First-principles data

r²SCAN-D4//ωB97X-D3(BJ) predicts that the reactant complex of the gas-phase abstraction Pt(CH3)3Cp + CH3 → Pt(CH2)(CH3)2Cp + CH4 (doublet) (remark: not checked against measurements) has a relative enthalpy at 298 K (vs. separated reactants) of -1.8 kJ mol⁻¹.